Calculated properties

crystal, symmetry, system, method, remark, result
bare α-quartz SiO₂(0001) with surface bonds closed into ≡Si–O–Si≡ bridges, -, "one impact of a neutral 50 eV Ar atom, normally incident, aimed 1.66 Å from a top-layer O atom and 1.59 Å from one 0.2 Å deep, substrate temperature 0 K, depths relative to the highest substrate atom, negative above it", r2SCAN molecular dynamics, "the total energy wasn't well conserved; one trajectory, not a mean", projectile kinetic energy at 0.8 fs 50.02 eV; projectile kinetic energy at 5 fs 49.82 eV; projectile kinetic energy at 9.2 fs 48.50 eV; projectile kinetic energy at 13.5 fs 43.54 eV; projectile kinetic energy at 18.2 fs 35.56 eV; projectile kinetic energy at 23.3 fs 32.81 eV
clean TiN(100) surface, -, "surface Ti atom (bonded to 5 N, and to O of the adsorbate; 0.1 Å above the adsorbate-free surface's top heavy atom) beside intact adsorbed SOCl2, θ = 0.86 nm⁻²", PBEsol ΔSCF on r2SCAN+rVV10 geometries, "its lab check passed, but had no case like this; partly dissociated, with a bond stretched by over 18%; at best metastable, as a reacted form is lower", E_B(Ti 2p3/2) − E_B(substrate Ti 2p3/2) 0.37 eV
wurtzite GaN, P63mc, "F on N's site next to P on N's site, charge +1, spin 1/2, about C1 symmetry, nucleus: Ga with 4 N at 1.94 to 1.95 Å, 3.14 Å from the atom with the most spin", PBEsol on HSE06 geometries, this charge is never the stable one; the isotropic part lacks core polarization, Fermi contact term for ⁶⁹Ga 58.1 MHz; dipolar hyperfine coupling T(⁶⁹Ga) (A∥ = A_iso + 2T) 3.19 MHz
otherwise hydrogen-covered silicon (110) face, -, "band of the Si-H stretch of SiH bonded to three Si (the higher in wavenumber of 2 such; one mode per cell) at the reacting site after the step H2O(g) → OH* + H* (at two bonded surface atoms (bare Si and bare Si)), 1.3 nm² supercell", PBEsol, not checked against measurements; the product may have lower forms, out-of-plane IR intensity per cell 7.8 km/mol
reaction SiH3CH3* → CH3* + SiH3* on Co/Si-terminated CoSi(100) precovered with 3.2 Me-amd per nm², -, "1.56 nm² cell, Me-amd: N,N'-dimethylacetamidinate", RPBE//rev-vdW-DF2, the layer has a lower arrangement that the search missed, "reverse barrier height, E_b,rev, from products at infinite separation on the surface 1.42 eV; transition-state energy relative to the gas-phase reactant 2.45 eV"
amorphous indium gallium zinc oxide with an atomic ratio of In:Ga:Zn = 1:3:2, -, "Zn atom (bonded to 4 O; 3.17 Å from the defect) at an O vacancy (charge 0; the missing O was bonded to 1 Ga and 3 Zn; nearest metals Zn at 1.2 Å, Ga at 1.4 Å, Zn at 3.0 Å, Zn at 3.2 Å and Ga at 3.2 Å)", r2SCAN, not checked against measurements; a learned potential made the glass; includes a lasting rearrangement of the glass; with the core hole its sign may differ, Zn 1s BE shift (initial state only) vs. mean Zn BE of the defect-free film 0.26 eV; defect-induced initial-state shift in the Zn 1s binding energy of the same atom 0.28 eV
alpha-Al2O3, R-3c, "Ga on Al's site next to a vacancy of Al, charge 0, spin 3/2, about C1 symmetry, nucleus: O with 3 Al at 1.85 to 2.06 Å and 1 Ga at 2.05 Å, 2.34 Å from the atom with the most spin", HSE06, a state with opposed spins is lower; the ground state is unsure, ¹⁷O hyperfine coupling (A_xx + A_yy + A_zz)/3 -10.6 MHz; ¹⁷O dipolar hyperfine coupling T (A∥ = a_iso + 2T) -8.06 MHz; e²qQ/h for ¹⁷O 3.41 MHz; electric field gradient asymmetry parameter 0.62; net spin within the atom's Voronoi cell 0.139 electrons; s-orbital spin population in the atom's PAW sphere 0.005 electrons
β-Si₃N₄(0001) slab capped with 6.0 NH₂/nm² and 6.0 NH/nm², -, "etch step (*N)2(*NH)Ti(NH2) + HF(g) → (*N)2(*NH)TiF + NH3(g) (HF replacing NH2; Ti in place of the reacting Si atom), 1.50 nm² supercell", RPBE//r2SCAN+rVV10, not checked against measurements; a proton is already shared or passed in the adsorbed state, adsorption energy E_ads before reaction (negative = exothermic) -0.72 eV
a-InZnO (In:Zn = 1:2), -, "In atom (bonded to 6 O at 2.08 to 2.25 Å), quenched, defect-free, sample ID 5", LAK on r2SCAN geometries, "such values missed their lab check, which had only other elements; a learned potential made the glass", ¹¹⁵In quadrupolar coupling constant C_Q -154 MHz
"amorphous Si₄₀C₄₄H₆₀ (SiC:H, [H] = 42 at.%)", -, "reaction Si-H + CH3OH → Si-OCH3 + H2 of one molecule with one Si-H bond, H bound to 1 Si is displaced from Si with 1 H and 3 C ligands, at a single representative 1.48 Å bond", r2SCAN on r2SCAN+rVV10 geometries, the same calculation in r2SCAN+rVV10 missed its lab check on reaction energies; the glass is a bond-switching model, "net reaction energy (zero at infinitely separated molecule and glass, byproduct evolved as free gas, exothermic negative) 0.36 eV"
P-site-doped GaP (F-43m) with 7.7×10²⁰ S atoms per cm³ (3.12% of that sublattice), -, "periodic dopants in the neutral charge state, lattice vectors of the r2SCAN-relaxed undoped host, spin-orbit effects omitted", LAK on r2SCAN geometries, not checked against measurements, "carrier group velocity at the Fermi surface divided by that of the pristine host band, corrected for the array's zone folding 0.98; fraction of spectral weight remaining in the unfolded band at the Fermi surface (FS) 82 %; S-projected weight of the band at E_F 3.7 %; projection of the pristine host band onto the atom the dopant replaces, at the Fermi surface 1.2 %"
the third transition state in the aqueous cleavage of the Ga-P bond of Ga(OH)2(H2O)-PH2 (a cluster model of GaP) by H3PO4, -, "2 further explicit waters, etchant at 1 mol/L, a path on which the metal first binds the new group; at this point: Ga-P breaks", B3LYP-D4/C-PCM, -, interatomic distance r(Ga-P) for the bond to the departing group 3.101 Å; abs(ν_imag) 48 cm^-1
monoclinic gallium oxide, -, "S–vacancy complex (SO–VGa), CN(Ga site) = 4 O at 1.84 Å on average, CN(O site) = 3 Ga at 1.91 Å on average, total moment 1 μ_B in the -2 charge state and 0 μ_B in the -3 charge state", DD-r2SCAN, one charge is never the lowest (negative U); such values missed their lab check, vertical photoluminescence energy for electron capture at charge -2 0.80 eV; optical ionization energy (vertical) for electron detrapping from charge -3 2.87 eV
amorphous SiBCN with 8% H (modelled as Si28B24N54C8H10), -, "reaction B-C + HBr → B-Br + H-C of one molecule with one B-C bond, at one 1.57 Å bond picked as typical, with the attacked B bonded to 2 N and 1 C, and the leaving C to 2 B and 2 Si at angles of 108°, 113° and 114° to the bond", PBE0-D3(BJ) on r2SCAN+rVV10 geometries, the same calculation in r2SCAN+rVV10 missed its lab check on reaction energies; the glass is a bond-switching model; this glass's gap and easiest reactions may be those of defects, "ΔE_rxn (vs. free molecule + empty glass, negative = favourable) 1.28 eV"
amorphous indium gallium zinc oxide with an atomic ratio of In:Ga:Zn = 2:1:2, -, "O atom (neighbours Zn at 1.91 Å (which has 4 O), Zn at 1.91 Å (4 O), In at 2.07 Å (6 O)), non-defective cell, melt-quench realization 7, spectrum broadened by 1 eV, photon energies calibrated using the experimental ZnO peak", LAK with a full core hole on r2SCAN geometries, such values missed their lab check; a learned potential made the glass, O K-edge absorption onset at a cross section of 0.25 Mb 531.35 eV; O K-edge XAS centroid (528–548 eV) 538.21 eV; O K-edge NEXAFS peak position (1st of 2) 534.3 eV; energy position of oxygen K-edge XANES peak 2 of 2 546.4 eV
Si vacancy plus 4 H near the interface of SiO₂ on Si₀.₇₅Ge₀.₂₅(110) pseudomorphic to Si, -, 2.9 Å from interface 1 on the Si₀.₇₅Ge₀.₂₅ side, HSE06, one site in one model; shallow levels aren't counted, charge state stable throughout the band gap of Si₀.₇₅Ge₀.₂₅ 0.00 e